With r2SCAN molecular dynamics, we obtain for one impact of a neutral 50 eV Ar atom on α-cristobalite SiO2(101) with 4.9 F per nm² (incident along the normal, on a line that passes 0.67 Å from F 0.9 Å above the top and 1.21 Å from Si 0.6 Å below the top, slab at 0 K, depths below the host's highest atom, negative above it) (remark: one trajectory, not a mean) a kinetic energy of the slab (at 26.6 fs) of 22.15 eV, a kinetic energy of the slab (at 33.4 fs) of 21.57 eV, a kinetic energy of the slab (at 66.1 fs) of 16.81 eV, a kinetic energy of the slab (at 112.8 fs) of 18.79 eV, a kinetic energy of the slab (at 132.6 fs) of 18.93 eV and a kinetic energy of the slab (at 169.2 fs) of 19.38 eV.
Calculations on the etch step F(g) → F (on the site's neighbour Si), with the surface's Si-Si parted (the first reaction of F• near the Si-Si back bond of (*Ge)(*Si)(*SiF)SiF; Ge in place of one of the site's Si neighbours) on (2×1) Si(100) with one fluorine atom chemisorbed on each atom of the surface dimers (computational cell spanning 1.18 nm² in the surface plane) with HSE06-D3(BJ)//r2SCAN+rVV10 (remark: not checked against measurements) yield a reaction energy (from the separated reactants to the product) of -3.10 eV.
Calculations on a Zn atom (bonded to 4 O at 1.87 to 2.07 Å) in a-InGaZnO (In:Ga:Zn = 1:1:2) (melt-quench model no. 8, without defects) with r2SCAN with semicore states (remark: such values missed their lab check; a learned potential made the glass) yield a quadrupole coupling C_Q of ⁶⁷Zn of -25.9 MHz.
With HSE06 on r2SCAN geometries, we obtain for an O atom (bonded to 4 In; 3.80 Å from the defect) at an O vacancy holding one H (charge -1; as H on metal; the missing O was bonded to 4 In; nearest metals In at 1.7 Å, In at 2.3 Å, In at 2.4 Å, In at 2.7 Å and In at 3.2 Å) in amorphous indium gallium oxide with an atomic In:Ga ratio of 3:1 (remark: such values missed their lab check; a learned potential made the glass; it may ionize in a larger cell; metals trap two of the electrons, and in HSE06 such forms are almost never as stable as charge +1; the sign means little, as η is near 1) a quadrupole coupling C_Q of ¹⁷O of -2.68 MHz.
With PBEsol ΔSCF on r2SCAN+rVV10 geometries, we obtain for a surface O atom (bonded to H and Al, and to Ga of the adsorbate; donating an H bond to O; level with the adsorbate-free surface's top heavy atom) beside intact adsorbed GaMe3 on AlN(10-10) with one OH on each surface Al atom and one H on each surface N atom (at a coverage of 1.08/nm²) (remark: its lab check passed, but had no case like this; the surface is metastable, as it has a lower form) a core-level O 1s binding energy (from the vacuum level of the adsorbate-free surface, calibrated to one measured line) of 536.49 eV.
With DD-PBE0 on HSE06 geometries, we obtain for B on C's site next to Ge on Si's site in 4H-SiC (P63mc) (4H polytype, charge +1, spin 1, on the hexagonal site of Si and the quasi-cubic site of C, about C1 symmetry, nucleus: C with 3 Si at 1.88 to 1.89 Å and 1 Ge at 1.96 Å, 3.18 Å from the atom with the most spin) (remark: the ground state is unsure) an isotropic ¹³C hyperfine coupling a of 4.73 MHz, an axial ¹³C hyperfine coupling b (A∥ = a + 2b) of 5.25 MHz and a net spin on the atom (in its Voronoi cell) of 0.115 electrons.
With G0W0@ωB97X-D3(BJ)//ωB97X-D3(BJ), we obtain for gaseous Ru(Me-amd)2(CO)2 (name: dicarbonylbis(N,N'-dimethylacetamidinato)ruthenium) (remark: not checked against measurements) a binding energy of occupied level 19 (counted from the highest, with levels of like energy grouped) of 16.1 eV, a binding energy of occupied level 20 (counted from the highest, with levels of like energy grouped) of 17.1 eV, a binding energy of occupied level 21 (counted from the highest, with levels of like energy grouped) of 18.2 eV, a binding energy of occupied level 22 (counted from the highest, with levels of like energy grouped) of 21.0 eV, a binding energy of occupied level 23 (counted from the highest, with levels of like energy grouped) of 22.8 eV and a binding energy of occupied level 24 (counted from the highest, with levels of like energy grouped) of 23.6 eV.
Calculations on an O atom (neighbours In at 2.09 Å (which has 5 O), Zn at 2.11 Å (5 O), In at 2.12 Å (5 O), In at 2.19 Å (6 O)) in amorphous indium zinc oxide with an atomic In:Zn ratio of 1:1 (quenched structure 6, no defects, broadening of 1 eV, energy axis shifted so the ZnO peak matches experiment) with r2SCAN with half a core hole (remark: not checked against measurements; a learned potential made the glass) yield a peak cross-section of the O K-edge absorption (1st of 3 peaks) of 1.13 Mb, a peak cross-section of the O K-edge absorption (2nd of 3 peaks) of 0.97 Mb and a peak cross-section of the O K-edge absorption (3rd of 3 peaks) of 0.85 Mb.
With r2SCAN, we obtain for germanium interstitial at the Lomer edge dislocation in cubic Ge (Fd-3m, No. 227) (Burgers vector 1/2⟨110⟩, line along ⟨110⟩, glide plane (001), core structure: 5/7 ring, one defect per 16.1 Å of line) (remark: this method missed its lab check in Si; the crystal between the cell's cores is strongly sheared) a binding energy to the dislocation (positive if they attract, charge 0) of 2.23 eV.
Calculations on a F–vacancy defect pair (F<sub>O</sub>–V<sub>Be</sub>) in bromellite (BeO) (charge -1, atom: F with 3 Be at 1.68 to 1.70 Å, part of the defect) with r2SCAN yield a Bader charge of F (ground state) of -0.93 e.
With DD-RSH-CAM, we obtain for the Au interstitial in gamma-InSe (remark: a lower state may be missing; a further charge may be stable; this method missed its lab check) a highest stable charge of 1 e and a lowest stable charge of -1 e.
With HSE06-D3(BJ)//r2SCAN+rVV10, we obtain for the reaction HfBr3* + F* → Hf vacancy + HfFBr3(g) at a top Hf atom (originally bonded to 6 F; already out on the surface, 6.3 Å from its lattice site) on HfO<sub>2</sub>(-111) (monoclinic, fluorinated surface, 18.3 F/nm²) (1.31 nm² supercell with the surface rebuilt) (remark: not checked against measurements; the surface has many rebuilt forms, and lower ones may exist; the surface is metastable, as it has a lower form) a desorption energy of the etch product of 2.64 eV.
Calculations on hexagonal Ru (P6<sub>3</sub>/mmc, No. 194) (shear plane (0001), shear direction [2-1-10], remaining stresses zero) with r2SCAN (remark: past the first instability in r2SCAN) yield a true shear stress (at 21% shear strain) of 16.8 GPa.
Calculations on an O atom (bonded to 3 In and 1 Ga; 2.95 Å from the defect) at an O vacancy holding two H (charge 0; as two H on metals; the missing O was bonded to 3 In and 1 Ga; nearest metals In at 2.1 Å, Ga at 2.2 Å, In at 2.4 Å, In at 2.4 Å and Ga at 3.7 Å) in amorphous In-Ga-Zn oxide (In:Ga:Zn = 3:2:1) with LAK on r2SCAN geometries (remark: such values missed their lab check; a learned potential made the glass) yield a quadrupole coupling C_Q of ¹⁷O of 4.61 MHz.
Calculations on Ag on Mg's site in MgO (Fm-3m) (charge 0, spin 1/2, about D4h symmetry, nucleus: Mg with 6 O at 1.99 to 2.12 Å, 4.25 Å from the atom with the most spin, mean of 4 alike) with HSE06 yield a quadrupole coupling eQVzz/h of ²⁵Mg of -5.71 MHz, a field-gradient asymmetry η of 0.06, a net spin on the atom (in its Voronoi cell) of 0.002 electrons and a net p spin on the atom (in its PAW sphere) of 0.001 electrons.
With r2SCAN on HSE06 geometries, we obtain for a Cl–Li defect pair (Cl<sub>O</sub>–Li<sub>Ga</sub>) in beta-Ga<sub>2</sub>O<sub>3</sub> (C2/m, No. 12) (q = 0, S = 1/2, Ga site (4 O neighbors, d<sub>avg</sub> = 1.84 Å) and O site (3 Ga neighbors, d<sub>avg</sub> = 1.91 Å), point group ~C1) a net spin on all the Cl atoms of 0.01 electrons, a net spin on all the Ga atoms of -0.02 electrons, a net spin on all the Li atoms of -0.01 electrons and a net spin on all the O atoms of 1.01 electrons.